- a-InGaO (In:Ga = 1:5), In atom (bonded to 5 O; 3.84 Å from the defect) at an O vacancy (charge +2; the missing O was bonded to 3 Ga; nearest metals Ga at 1.7 Å, Ga at 2.1 Å, Ga at 2.2 Å, Ga at 2.5 Å and Ga at 3.3 Å): LAK on r²SCAN geometries (remark: such values missed their lab check, which had only other elements; a learned potential made the glass) quadrupole coupling C_Q of ¹¹⁵In -262 MHz
- cubic Sc$_2$O$_3$ in Ia$\bar{3}$, #206, Ge interstitial defect, in the lowest form on its migration path: HSE06 (remark: not checked against measurements) relaxation volume (charge 0) 15.8 Å³